Simulation summary

The initial uptake of tricarbonyl(trimethylenemethane)ruthenium after the inhibitor 3-hexyne (100 Pa; a layer with a one-molecule gap in each cell wherever it stays) on clean Ru(0001) vs. AlN(0001) with 75% of the surface Al atoms terminated by NH2 and 25% by NH3 (precursor at 10 Pa) was studied in transition-state theory on rev-vdW-DF2//r²SCAN+rVV10 (no better than guessing on published processes) (remark: this method missed its lab check on sticking probabilities; first steps on ideal surfaces, not a film's selectivity; this approach missed its lab check on selectivity; uptake on AlN may be too low; uptake on Ru(0001) is rough), where its log10[uptake rate on Ru(0001) / uptake rate on AlN] at 150 °C equals 4.8, its log10[uptake rate on Ru(0001) / uptake rate on AlN] at 250 °C equals 3.6 and its log10[uptake rate on Ru(0001) / uptake rate on AlN] at 350 °C equals 2.8.